First-principles data

Q: What does DD-r2SCAN give for an Al–vacancy defect pair (Al<sub>Si</sub>–V<sub>N</sub>) in beta-Si<sub>3</sub>N<sub>4</sub> (3-fold Si-coordinated N site, mean distance 1.73 Å, total magnetic moment 1 μB for q = +1 and 0 μB for q = 0) (remark: one charge is never the lowest (negative U); such values missed their lab check)?
A: The vertical emission energy for radiative electron capture at charge state +1 is 4.03 eV and the vertical absorption energy for exciting a valence band electron to the defect at charge +1 is 2.92 eV.